1. wurtzite aluminium nitride, B-on-Al substitution adjacent to a S-on-N substitution, q = 0, S = 1/2, approximate Cs symmetry: PBEsol on HSE06 geometries (remark: this charge is never the stable one) combined contribution of all aluminum atoms to the net spin magnetisation 0.30 electrons, combined contribution of all boron atoms to the net spin magnetisation 0.41 electrons, combined contribution of all nitrogen atoms to the net spin magnetisation 0.27 electrons, combined contribution of all sulfur atoms to the net spin magnetisation 0.02 electrons
2. a-InGaO (In:Ga = 2:1), In atom (bonded to 5 O; to 6 O without the defect; 3.32 Å from the defect) at interstitial H (charge -1; as H on metal; nearest metals In at 1.7 Å, In at 2.7 Å, In at 2.9 Å, In at 3.3 Å and In at 3.4 Å): LAK on r2SCAN geometries (remark: such values missed their lab check, which had only other elements; a learned potential made the glass; usually not the lowest form at this charge; includes a lasting rearrangement of the glass) quadrupole coupling constant C_Q of ¹¹⁵In 311 MHz
3. 2H-MoSe2 (P63/mmc) with a substitutional Sn_Mo density of 6.7×10²⁰ cm⁻³ (4.17% of the Mo sublattice), bulk layered material, neutral dopants in a periodic supercell, r2SCAN+rVV10 lattice constants of the pristine host: r2SCAN+rVV10 (remark: not checked against measurements) average linear lattice strain if the cell were allowed to relax 0.396 %, relative c-axis expansion expected on cell optimization -0.304 %, basal-plane strain upon cell relaxation 0.746 %, ratio of linear lattice strain to dopant concentration, ε/N 5.89 Å³, calculated lattice-strain component of ΔEg upon doping -0.028 eV
4. Ru72Ta18C10 as a non-crystalline solid, from a melt-quench simulation: PBEsol (remark: a learned potential made the glass) density (ρ) 13.0 g/cm3